Calculated properties

BaGaSnH (space group P3m1), Sb atom occupying a Sn lattice site, 1/9 substitution
functional: r²SCAN
a-axis length: 4.587 Å
c-axis length: 5.338 Å
mean dopant–neighbour distance over the 3 closest atoms: 2.778 Å
atomic volume change ΔΩ/Ω0: 0.310 %

Ni3CuSn3 (space group Cm), (010) surface, 4.0-Å-thick slab
functional: GGA-PBEsol
specific surface energy: 1.21 J/m^2